| formula | system | theory | r(Nb-C) [Å] | distance from the Nb centre to the nearest ligand Cl atom [Å] | largest Nb–Cl separation between centre and ligand [Å] | smallest angle subtended at niobium by its carbon and chlorine neighbours [deg] | widest C–Nb–Cl angle [deg] | smallest Cl–Nb–Cl bond angle [deg] |
|---|---|---|---|---|---|---|---|---|
| gaseous Nb(CF3)Cl4⁻ | doublet, anion of: tetrachloro(trifluoromethyl)niobium | ωB97X-D3(BJ) | 2.288 | 2.306 | 2.420 | 82 | 173 | 91 |